Simulation summary

We ran r2SCAN on r2SCAN+rVV10 geometries on intact adsorbed Hf(NMe2)4 on NH2/H-terminated AlN(10-10) (one NH2 on each top-layer Al, one H on each top-layer N) (coverage 1.08 per nm²) and found that its shift of the vacuum level by the adsorbate (relative to the adsorbate-free surface) is 0.69 eV.

We ran PBEsol on the band of the bend of OH bonded to two Hf (mixed with the bend of SiH bonded to Hf and two O; the 2nd highest in wavenumber of 4 such; one mode per cell) at the reacting site after the step O-H* + SiH3(NSi2H6) → O-SiH3* + disilazane on hydroxylated m-HfO2(-111) surface (OH coverage: 2.3 nm⁻² terminal, 2.3 nm⁻² bridging) (1.3 nm² cell) (remark: such values missed their lab check in r2SCAN+rVV10; the product may have lower forms) and found that its harmonic wavenumber is 925 cm-1.

We ran r2SCAN+rVV10 on an M-phase (P21/c) Hf0.5Zr0.5O2 (011) film with 8 layers of metal ions and vacuum on both sides (Hf and Zr in alternate planes, with 3 HF taken up on each face per 38 Å² cell) (remark: not checked against measurements; sensitive to the arrangement of H) and found that its mean bond length of F bound to 1 cation (at the face with the higher vacuum level) is 1.97 Å, its mean Bader charge of F bound to 1 cation (at the face with the higher vacuum level) is -0.74 e, its mean bond length of F bound to 2 cations (at the face with the higher vacuum level) is 2.13 Å, its mean Bader charge of F bound to 2 cations (at the face with the higher vacuum level) is -0.77 e, its mean bond length of O bound to 3 cations (at the face with the higher vacuum level) is 2.09 Å and its mean Bader charge of O bound to 3 cations (at the face with the higher vacuum level) is -1.30 e.

We ran rev-vdW-DF2 on H2O adsorbed on Mo(110) precovered with 5.3 Cl per nm² (1.12 nm² cell) and found that its net Bader charge on the adsorbate is 0.02 e, its work function change on adsorption is -0.25 eV and its highest harmonic wavenumber of the adsorbate is 3527 cm-1.

When Ge on Y's site next to Zr on Y's site in cubic Y2O3 [Ia-3] (charge 0, on the Y site with 6 O at 2.28 Å and the Y site with 6 O at 2.25 to 2.33 Å, atom: Zr with 6 O at 2.00 to 2.30 Å, part of the defect) is calculated with r2SCAN, the Bader charge of Zr (ground state) is 2.61 e.

When one V atom on suspended single-layer 1H-MoTe2 containing one Mo vacancy (at its deepest site) is calculated with r2SCAN+rVV10, the distance from the sheet's mid-plane is 0.00 Å, the Bader charge of V is 1.10 e, the Hirshfeld moment of V is 0.80 μB, the net spin moment is 1 μB and the shortest V-Te distance is 2.67 Å.

We ran HSE06 on r2SCAN geometries on an O atom (bonded to 4 In; 2.91 Å from the defect) at interstitial H (charge -1; as H on metal; nearest metals In at 1.9 Å, In at 2.7 Å, In at 2.9 Å, In at 3.1 Å and In at 3.2 Å) in amorphous-phase In2O3 (remark: such values missed their lab check; a learned potential made the glass; usually not the lowest form at this charge) and found that its quadrupole coupling C_Q of ¹⁷O is 2.44 MHz.

When the removal of one surface atom as SiF(g) on initially bare 4H-SiC(11-20) after adsorption of 1.9 F per nm² (1.07 nm² cell) is calculated with rev-vdW-DF2//r2SCAN+rVV10 (remark: not checked against measurements; an upper bound), the removal energy (at the easiest site found, with any ligands taken from the surface) is 5.31 eV.

When osmium diffusion via vacancies in molybdenum phosphide [No. 187] (on Mo's site, paired with a vacancy of Mo, rich limits set by the pure elements or spontaneous vacancies, ignoring other compounds) is calculated with PBEsol on r2SCAN geometries (remark: the same calculation in r2SCAN missed its lab check; a structure wasn't relaxed in its final electronic state; diffusion in real samples may be far faster), the activation energy of diffusion with equilibrium vacancies (Mo-rich) is 6.32 eV and the activation energy of diffusion with equilibrium vacancies (P-rich) is 4.79 eV.

When Al(C2H5)3* ⟶ Al(C2H5)2* + C2H5* on Al/Co-terminated CoAl(110) with a prior C2H5 areal density of 4.4 per nm² (0.91 nm² cell) is calculated with harmonic transition-state theory on rev-vdW-DF2 (remark: this method missed its lab check on clean surfaces' barriers; an adsorbed state may be short-lived; it may split as it lands; the layer rearranges into a higher form than its reference, and a lower one may exist; getting through the layer probably has a higher barrier; may be too fast, as any rise to the separated fragments isn't counted), the log10 of the forward rate constant in s⁻¹ (200 °C) is 3.9, the log10 of the forward rate constant in s⁻¹ (300 °C) is 5.0 and the log10 of the forward rate constant in s⁻¹ (400 °C) is 5.7.

When a Fe(i) center in c-boron nitride (charge +2) is calculated with r2SCAN + T-matrix (remark: not checked against measurements; the defect's scattering is probably a little low; a charged defect's resonance can depend on the cell's size; rough, as a distortion around the defect is nearly unstable), the lowest resonant phonon-scattering frequency (sharp or broad, from the scattering phase shifts) is 4.6 THz.

When Cu diffusion along the coincidence interface of Ru(0001) with two sheets of graphene (matched at 13:16 surface cells, rotated by 13.9°, graphene strained by -1% and -1%) is calculated with r2SCAN+rVV10 (remark: the same calculation in r2SCAN missed its lab check; an idealized interface), the activation energy including any defect formation (along [2-1-10]) is 3.20 eV, the activation energy including any defect formation (along [01-10]) is 3.20 eV, the activation energy in the easiest direction minus the bulk's is -1.76 eV and the activation energy in the easiest direction minus the bulk's, plus the segregation energy is -2.76 eV.

When Mg/Ta co-substituted Pca2₁ HfO2 (Mg on 3.12% of cation sites, Ta on 6.25% of cation sites) (stress-free, one quasi-random Hf29Ta2MgO64 cell, uniform polarization reversal with oxygen crossing the cation planes, through Pbcm) is calculated with LDA (remark: not checked against measurements), the switching barrier is 161.3 meV per formula unit, the energy of the reversed state relative to the start, with the dopants left in place is -1.0 meV per formula unit and the spontaneous polarization (half the charge switched along c) is 68.0 μC/cm².

When the reaction SiH3* → SiH2* + H* (further dissociation; following SiH4 → SiH3* + H*; the grafted Si is bonded to three Ta of the surface) on clean tantalum (110) surface (1.23 nm² cell) is calculated with r2SCAN+rVV10, the Bader charge of the reacting Si atom at the transition state is 1.05 e and the Bader charge of the reacting H atom at the transition state is -0.66 e.

We ran LC-ωPBE-D3(BJ)/SMD//B3LYP-D4 on water attack on cluster-modeled SiO2 (SiF3-OSi(OH)3) with Si-O bond rupture in aqueous solution (1 further explicit water, in pure water, associative path) (remark: this method missed its lab check) and found that its Gibbs energy of the fourth transition state relative to the separated reactants (Si-O breaks, 25 °C) is 39.2 kJ/mol and its Gibbs energy of the product complex relative to the separated reactants (25 °C) is 29.3 kJ/mol.

We ran r2SCAN on a Zn atom (bonded to 4 O; 3.13 Å from the defect) at an O vacancy holding two H (charge +2; as one H on metal and a hydroxyl; the missing O was bonded to 2 Ga and 1 Zn; nearest metals Ga at 1.8 Å, Ga at 1.9 Å, Zn at 3.2 Å, Ga at 3.4 Å and Ga at 3.5 Å) in amorphous Ga-Zn oxide (Ga:Zn = 2:1) (remark: such values missed their lab check; a learned potential made the glass) and found that its quadrupole coupling C_Q of ⁶⁷Zn is -13.5 MHz and its field-gradient asymmetry η is 0.77.